Calculated properties

At the PBEsol+D3(BJ) level, SrCuSF (P4/nmm) (-3.6% uniaxial strain along [001]) shows a median energy of the optical transitions of 5.831 eV, an energy relative to the unstrained cell of 4.917 meV/atom and a uniaxial stress, positive in tension of -2.558 GPa.